First-principles data

With PBEsol, we obtain for Cd4HgZnSe3Te3 in #8 an alloy formation enthalpy from the Cm parent compounds Cd5ZnSe3Te3 and Hg5ZnSe3Te3 of 5.428 meV/atom.